Calculated properties

Compound, Symmetry, Method, Volume [Å³/atom]
AlGaS₄Sr, "P4/nbm, No. 125", r²SCAN, 23.8
BaSiTe3, P-1, HSE, 37.9